Calculated properties

crystal & symmetry & system & functional & atomic spin population (Voronoi partitioning) [electrons] \\
\hline
monoclinic HfO2 & P21/c & W on Hf's site next to interstitial H, charge 0, spin 1/2, about C1 symmetry, nucleus: Hf with 7 O at 2.06 to 2.25 Å, 3.5 Å from the atom with the most spin & DD-PBE0 on HSE06 geometries & 0.003 \\